First-principles data

formula; space group; system; theory; result
Cs3K2AgSb2; R-3m; -1.5% biaxial strain in the (0001) plane; PET-OMAD-S (machine-learned potential); lowest optical phonon frequency at Γ (imaginary shown as negative) 38.84 cm⁻¹
IrGe2; Pnnm; -; GGA-PBEsol; lowest optical phonon frequency at Γ (imaginary shown as negative) 56.56 cm⁻¹
Al3Ga2NiSc3; P-62m; -; GGA-PBEsol; "lowest optical phonon frequency at Γ (imaginary shown as negative) 150.5 cm⁻¹; phonon-limited basal-plane resistivity at 300 K 29.64 μΩ-cm; phonon-induced electrical resistivity in the c direction at 300 K 28.90 μΩ-cm; λ 0.179; conduction-electron mean free path at 300 K 9.763 nm"
PtVSSe3; Pm; -; r²SCAN+D3(BJ); lowest optical phonon frequency at Γ (imaginary shown as negative) 96.36 cm⁻¹
ZnTe; P6422; -; WC; lowest optical phonon frequency at Γ (imaginary shown as negative) 34.36 cm⁻¹
InSc6N7; Immm; -; GGA-PBEsol; lowest optical phonon frequency at Γ (imaginary shown as negative) 105.9 cm⁻¹
SnSeS4; P2/m; -; optB88-vdW; lowest optical phonon frequency at Γ (imaginary shown as negative) 48.51 cm⁻¹
SrZnC2O6; R-3; -; GGA-PBEsol; "lowest optical phonon frequency at Γ (imaginary shown as negative) 79.66 cm⁻¹; ⟨ε∞⟩ 3.045; long-wavelength refractive index n∞ averaged over polarisation directions 1.745; double refraction (ne − no) -0.217"